GGA-PBEsol gives YBiO3 (space group R3c) an atomic volume of 15 A^3/atom.
AM05+U predicts that Pt replacing vanadium (Pt_V) in orthorhombic Mg₃V₂O₈ (space group Cmce) (site fraction 1/4) has a calculated occupied-unoccupied gap of 0.711 eV.
GW (G0W0 from r²SCAN) predicts that monoclinic ZrMo₂O₈ (space group C2/m) has an E_onset (α = 10 μm⁻¹) of 4.977 eV, a reflectance R at λ = 589 nm of 12.22 %, a refractive index at 589 nm of 2.075, an extinction coefficient κ (λ = 589 nm) of 0.000, a refractive index at 193 nm of 2.110 and an extinction coefficient κ (λ = 193 nm) of 1.467.
LAK gives rhombohedral W₂Co₃Cu₃ (space group R32) an electronic DOS in a window of about ±0.4 eV centered on the Fermi energy of 0.600 states/eV per atom.